Computed values

- Cd2OS (space group Pnma), neutral S vacancy, 32-atom cell, from the pure elements: DFT (PBEsol) defect formation energy 1.93 eV
- indium orthotantalate (InTaO4) (space group Pnc2, no. 30), neutral O_i defect, 24-atom cell, from the pure elements: WC (remark: doubtful: it includes the strain energy of another functional's geometry) defect formation energy 1.48 eV
- Sc5Si3 (space group P6_3/mcm, no. 193), neutral V_Sc defect (15-fold site), 32-atom cell, Si-rich: r2SCAN meta-GGA defect formation energy 2.21 eV
- Ti2PtNiSi2 (space group R3m, no. 160), neutral V_Si defect (4-fold site), 24-atom cell, from the pure elements: WC (remark: doubtful: it includes the strain energy of another functional's geometry) defect formation energy 4.14 eV
- Zr2Ta4C5Si (space group Pm, no. 6), neutral N_i defect, 24-atom cell, from the pure elements: OFR2 (remark: doubtful: it includes the strain energy of another functional's geometry) defect formation energy 0.07 eV
- TaV2Fe3 (space group P4/mmm, no. 123), neutral v_V defect, 24-atom cell, from the pure elements: HSE06 hybrid DFT (remark: doubtful: it includes the strain energy of another functional's geometry) defect formation energy 3.75 eV
- SnGe7Se7Te (space group Pmm2), neutral Se interstitial, 32-atom cell, from the pure elements: DFT-LDA (remark: doubtful: it includes the strain energy of another functional's geometry) defect formation energy 1.18 eV
- Ca3Au4Zn7 (space group P-1, no. 2), neutral V_Au defect (5-fold site), 28-atom cell, from the pure elements: r2SCAN meta-GGA defect formation energy 1.96 eV
- Sn3Ge3Si8 (space group R3m, no. 160), neutral V_Ge defect (site 2 of 3), 42-atom cell, from the pure elements: r2SCAN meta-GGA (remark: doubtful: a label or description may not fit the structure that was computed) defect formation energy 1.77 eV
- In2Sb2SeTe5 (space group Cm, no. 8), neutral V_Te defect (site 3 of 5), 30-atom cell, from the pure elements: DFT-LDA (remark: doubtful: it includes the strain energy of another functional's geometry) defect formation energy 1.51 eV
- tantalum disilicide (TaSi2) (space group P3_212, no. 153), neutral V_Si defect, 27-atom cell, Ta-rich: DFT (PBEsol) defect formation energy 1.64 eV
- BaGdAuSe3 (space group Cmcm), neutral Au vacancy, 36-atom cell, from the pure elements: r2SCAN meta-GGA defect formation energy 0.53 eV